Simulation summary

Compound & Symmetry & System & Functional & Remark & Result \\
\hline
K-Ag-Bi compound K$_{2}$AgBi & No. 63 & (110) slab, K-terminated, with Bi beneath, from the bulk band edges & HSE06 hybrid DFT & - & ionization energy 2.82 eV \\
SrMoO$_{4}$ (strontium molybdenum oxide) & No. 14 & vacant O site (VO), crystallographic site 4e at (0.12, 0.65, 0.61), synthesis conditions most favoring the defect & r2SCAN with HSE06 band edges & - & formation energy at the VBM for charge state +2 -6.17 eV; formation energy at the VBM for charge state +1 -2.21 eV; formation energy at the VBM for charge state 0 1.88 eV; formation energy at the VBM for charge state -1 7.15 eV; formation energy at the VBM for charge state -2 13.09 eV \\
Mg$_{2}$CoRh$_{5}$B$_{2}$ (magnesium cobalt rhodium boride) & No. 127 & dilute O incorporated on the B sublattice (OB) & r2SCAN meta-GGA & - & dissolution energy at saturation 4.72 eV; volume change of the host lattice 3.0 Å³ per solute atom \\
Mn-Fe compound MnFe$_{5}$ & No. 38 & (001) slab, Fe-terminated, with Fe and Mn beneath and, on the other side, Fe-terminated, with Fe, Fe and Mn beneath & r2SCAN meta-GGA & - & avg. surface energy γ$_{s}$ 2.40 J/m²; average tensile surface stress (τ$_{11}$ + τ$_{22}$)/2 1.0 N/m \\
At$_{5}$Br$_{3}$K$_{8}$ & No. 166 & - & r2SCAN+rVV10 with HSE06 band edges & - & n-type doping limit below the CBM -0.61 eV \\
BaDyCuTe$_{3}$ (barium dysprosium copper telluride) & No. 63 & (001) slab, terminated by half a plane of BaCuTe, with Te beneath & r2SCAN+rVV10 & 4f levels left out & calculated surface bandgap E$_{g}$ 0.55 eV \\
C$_{12}$H$_{10}$Cl$_{3}$N$_{2}$Sb(001) slab & No. 2 & Cl-terminated, with 5 H beneath, from the bulk band edges & HSE06 hybrid DFT & - & electron affinity 3.69 eV \\
Mg$_{2}$O$_{8}$Te$_{3}$(201) slab & No. 15 & terminated by Te (out of MgTe), with O, O, O, O, Mg (out of MgTe), Te, MgTe, O, O, O, O, O, O, O, O, MgTe and Te beneath, from the bulk band edges & r2SCAN meta-GGA & - & ionization energy 6.38 eV \\